First-principles data

When the gas-phase ion-pair formation e⁻ + TeMe(vinyl) → TeMe⁻ + C2H3⁺ + e⁻ is calculated with CCSD(T)//ωB97X-D3(BJ) (remark: not checked against measurements), the reaction threshold energy from thermochemistry at 0 K is 9.58 eV.
We ran r²SCAN-D4//ωB97X-D3(BJ) on the gas-phase dissociative electron attachment e⁻ + GaMeBr2 → GaMeBr + Br⁻ (remark: not checked against measurements) and found that its reaction threshold energy from thermochemistry at 0 K is 0.44 eV.
When e + MnOF2 → O + MnF2+ + 2e (dissociative ionization, gas phase) is calculated with PBE0-D3(BJ)//ωB97X-D3(BJ) (remark: not checked against measurements), the reaction threshold energy from thermochemistry at 0 K is 13.61 eV.
We ran ωB97M-V//ωB97X-D3(BJ) on the gas-phase dissociative ionization e⁻ + Ga(EtCp)Me → GaMe + EtCp⁺ + 2 e⁻ (remark: not checked against measurements; a ground state's spin is unsure) and found that its reaction threshold energy from thermochemistry at 0 K is 9.05 eV.